Calculated properties

r2SCAN shifted to the HSE06 gap gives orthorhombic KHg(OCN)<sub>3</sub> [Pnma] an onset of direct absorption at 1 per μm of 4.94 eV, a calculated onset above band gap of 0.17 eV, an onset of direct absorption at 10 per μm of 6.04 eV, a direct absorption at 589 nm of 0.00 per μm and an efficiency of an ideal solar cell 0.5 μm thick by direct absorption of 0.0 %.
r2SCAN shifted to the HSE06 gap with spin–orbit coupling gives triclinic NaAt·2H<sub>2</sub>O [P-1] an onset of direct absorption at 1 per μm of 3.41 eV, a calculated onset above band gap of 0.08 eV, an onset of direct absorption at 10 per μm of 4.36 eV, a direct absorption at 589 nm of 0.00 per μm and an efficiency of an ideal solar cell 0.5 μm thick by direct absorption of 1.7 %.